GW (G₀W₀@PBE) gives Al₃As₂Sb in #44 (+2.4% uniaxial deformation along [100]) a calculated smallest direct gap of 1.774 eV.
r2SCAN+rVV10 gives Sc₂O₂Se in #139 a calculated smallest direct gap of 2.499 eV.
PBEsol+D3 predicts that Rb₂SnGeBr₆ in #123 (in the Rb₂SnGeI₆ lattice) has a calculated smallest direct gap of 0.689 eV.
GW (G₀W₀@PBE) gives tetragonal lead titanate ((001) in-plane biaxial strain of -1.5%) a calculated smallest direct gap of 4.232 eV.
GW (G₀W₀@PBE) gives ordered Hf₀.₂₅Ti₀.₇₅O₂ in #115 ((100) in-plane biaxial strain of +1%) a calculated smallest direct gap of 3.868 eV.
LDA gives ScPb₂TaO₆ in #38 (-0.5% uniaxial deformation along [001]) a calculated smallest direct gap of 2.746 eV.
PBEsol predicts that ordered KCl₀.₅Br₀.₅ in #166 ((0001) in-plane biaxial strain of -1%) has a calculated smallest direct gap of 4.525 eV.
HSE06@PBE predicts that Ge3SSeTe in P3m1 has a calculated smallest direct gap of 0.926 eV.
HSE06 gives Ba₂SnTiO₆ in #99 (P4mm symmetry prior to optimization) a calculated smallest direct gap of 4.628 eV.
rSCAN predicts that Al₄Bi₂AsSb in #111 has a calculated smallest direct gap of 0.663 eV.
PBEsol predicts that Mg₄SnZnO₆ in #10 (pressurized to 6 GPa) has a calculated smallest direct gap of 1.166 eV.
HSE06+D3(BJ) predicts that ordered SnS₀.₅Se₁.₅ in #5 has a calculated smallest direct gap of 2.146 eV.